| compound | case | functional | remark | result |
|---|---|---|---|---|
| solid Hf(C11H19O2)4 (C11H19O2 has SMILES CC(C)C(=O)C=C([O-])CC(C)(C)C) | molecular crystal, space group C2/c, 2 formula units per primitive cell | r2SCAN-D4//rev-vdW-DF2 | the same calculation in rev-vdW-DF2 missed its lab check on differences between like compounds; melting and decomposition are ignored; this method overstates metal-organics' vapor pressures, on average over tenfold; a very soft mode may overstate the entropy and pressure | log10 vapour pressure (Pa) at 25 °C -7.1; log10 vapour pressure (Pa) at 200 °C 3.6; log10 vapour pressure (Pa) at 250 °C 5.4; log10 vapour pressure (Pa) at 300 °C 6.8; sublimation point at 1 Torr 437 K |
| solid Y(iPr-guan)3 | molecular crystal, space group P-1, 2 formula units per primitive cell | r2SCAN-D4//rev-vdW-DF2 | the same calculation in rev-vdW-DF2 missed its lab check on differences between like compounds; melting and decomposition are ignored; this method overstates metal-organics' vapor pressures, on average over tenfold | log10 vapour pressure (Pa) at 25 °C -3.9; log10 vapour pressure (Pa) at 150 °C 2.7; log10 vapour pressure (Pa) at 200 °C 4.3; log10 vapour pressure (Pa) at 250 °C 5.7; sublimation point at 1 Torr 409 K |
| solid-state Ga2I6 | molecular crystal, space group P21/c, 2 formula units per primitive cell | PBE0-D4//rev-vdW-DF2 | the same calculation in rev-vdW-DF2 missed its lab check on differences between like compounds; melting and decomposition are ignored | log10 vapour pressure (Pa) at 25 °C -6.6; log10 vapour pressure (Pa) at 100 °C -2.4; log10 vapour pressure (Pa) at 150 °C -0.5; log10 vapour pressure (Pa) at 200 °C 1.0; sublimation point at 1 Torr 517 K |
| solid Os2(C5HF6N2)2(CO)6 (C5HF6N2 has SMILES FC(F)(F)c1cc(C(F)(F)F)[n-]n1) | molecular crystal, space group P-421m, 2 formula units per primitive cell | rev-vdW-DF2 | this method missed its lab check on differences between like compounds; melting and decomposition are ignored; this method overstates metal-organics' vapor pressures, on average over tenfold; this functional's sublimation energies depend on the pseudopotentials | log10 vapour pressure (Pa) at 25 °C -2.5; log10 vapour pressure (Pa) at 50 °C -0.9; log10 vapour pressure (Pa) at 100 °C 1.6; log10 vapour pressure (Pa) at 150 °C 3.5; sublimation point at 1 Torr 385 K |
| solid Hf(C4H9Se)2(C5H5)2 (C4H9Se has SMILES CC(C)(C)[Se-]) | molecular crystal, space group P41212, 4 formula units per primitive cell, hypothetical packing copied from the Zr analogue | PBE0-D4//rev-vdW-DF2 | the same calculation in rev-vdW-DF2 missed its lab check on differences between like compounds; melting and decomposition are ignored; this method overstates metal-organics' vapor pressures, on average over tenfold | log10 vapour pressure (Pa) at 25 °C -3.2; log10 vapour pressure (Pa) at 150 °C 2.8; log10 vapour pressure (Pa) at 200 °C 4.3; log10 vapour pressure (Pa) at 250 °C 5.6; sublimation point at 1 Torr 403 K |
| Cu(C5H7O2)2(cr) | molecular crystal, space group P21/c, 2 formula units per primitive cell | rev-vdW-DF2 | this method missed its lab check on differences between like compounds; melting and decomposition are ignored; this method overstates metal-organics' vapor pressures, on average over tenfold; a very soft mode may overstate the entropy and pressure; this functional's sublimation energies depend on the pseudopotentials | log10 vapour pressure (Pa) at 25 °C -4.4; log10 vapour pressure (Pa) at 100 °C 0.0; log10 vapour pressure (Pa) at 150 °C 2.0; log10 vapour pressure (Pa) at 200 °C 3.6; sublimation point at 1 Torr 426 K |
| solid Si2H6S (SMILES [SiH3]S[SiH3]) | molecular crystal, space group Pbcn, 8 formula units per primitive cell | r2SCAN-D4//rev-vdW-DF2 | the same calculation in rev-vdW-DF2 missed its lab check on differences between like compounds; melting and decomposition are ignored | log10 vapour pressure (Pa) at -100 °C 1.2; log10 vapour pressure (Pa) at -50 °C 4.2; log10 vapour pressure (Pa) at 0 °C 6.1; log10 vapour pressure (Pa) at 25 °C 6.8; sublimation point at 1 Torr 185 K |
| solid-state Fe(PH3)(CO)4 | molecular crystal, space group Cc, 2 formula units per primitive cell | r2SCAN+rVV10//rev-vdW-DF2 | the same calculation in rev-vdW-DF2 missed its lab check on differences between like compounds; melting and decomposition are ignored | log10 vapour pressure (Pa) at -50 °C -3.3; log10 vapour pressure (Pa) at 0 °C 0.1; log10 vapour pressure (Pa) at 25 °C 1.4; log10 vapour pressure (Pa) at 50 °C 2.5; sublimation point at 1 Torr 313 K |